| crystal | symmetry | method | result |
|---|---|---|---|
| Ca2YNpO6 | R3 | DFT-r2SCAN | nearest-neighbour Np–O distance 2.14 Å; nearest-neighbour Y–O distance 2.23 Å; nearest-neighbour Ca–O distance 2.32 Å |
| V3Se2S2 | C2/m | DFT-r2SCAN | nearest-neighbour V–S distance 2.37 Å; nearest-neighbour V–Se distance 2.58 Å |
| HoPaN2Se | I4mm | DFT-r2SCAN | nearest-neighbour Pa–N distance 2.17 Å; nearest-neighbour Ho–N distance 2.27 Å; nearest-neighbour Ho–Se distance 3.34 Å |
| Ti3GeO | Cmcm | DFT-r2SCAN | nearest-neighbour Ti–O distance 2.06 Å; nearest-neighbour Ti–Ge distance 2.57 Å |
| MgTiRhZn | P4mm | DFT-r2SCAN | nearest-neighbour Ti–Rh distance 2.56 Å; nearest-neighbour Ti–Zn distance 2.73 Å; nearest-neighbour Mg–Zn distance 2.83 Å |
| BaGa3Cr9O19 | P63mc | r2SCAN+U | nearest-neighbour Ga–O distance 1.84 Å; nearest-neighbour Cr–O distance 1.91 Å; nearest-neighbour Ba–O distance 2.81 Å |
| MgRhAu2 | P4/mmm | DFT-r2SCAN | minimum Au–Au interatomic distance 2.83 Å; nearest-neighbour Mg–Rh distance 2.83 Å |
| Ba4Mg3Ag2 | C2/m | DFT-r2SCAN | nearest-neighbour Mg–Ag distance 2.87 Å; nearest-neighbour Ba–Ag distance 3.40 Å |
| Zr4V2Zn3C3 | C2/c | DFT-r2SCAN | nearest-neighbour V–C distance 2.03 Å; nearest-neighbour Zr–C distance 2.29 Å; minimum Zn–Zn interatomic distance 2.48 Å |
| YNi | Cmcm | DFT-r2SCAN | minimum Ni–Ni interatomic distance 2.48 Å; nearest-neighbour Y–Ni distance 2.88 Å |
| Ba2CaAg2 | P4/mbm | DFT-r2SCAN | minimum Ag–Ag interatomic distance 3.01 Å; nearest-neighbour Ca–Ag distance 3.49 Å; nearest-neighbour Ba–Ag distance 3.52 Å |
| Ag15InSn4 | P4/mmm | DFT-r2SCAN | minimum Ag–Ag interatomic distance 2.96 Å; nearest-neighbour Ag–In distance 2.96 Å; nearest-neighbour Ag–Sn distance 2.98 Å |
| CmPN2 | C2/c | DFT-r2SCAN | nearest-neighbour P–N distance 1.60 Å; closest curium–nitrogen separation 2.44 Å |
| TlYSeS | P-6m2 | r2SCAN+rVV10 | nearest-neighbour Y–S distance 2.76 Å; nearest-neighbour Y–Se distance 2.85 Å; nearest-neighbour Tl–S distance 3.23 Å; nearest-neighbour Tl–Se distance 3.28 Å |
| Li3U3VSe8 | R-3m | DFT-r2SCAN | nearest-neighbour V–Se distance 2.70 Å; nearest-neighbour Li–Se distance 2.81 Å; nearest-neighbour U–Se distance 2.86 Å |
| ordered W0.8Mo0.2Cr | P4/mmm | DFT-r2SCAN | nearest-neighbour Mo–Cr distance 2.60 Å; nearest-neighbour W–Cr distance 2.61 Å |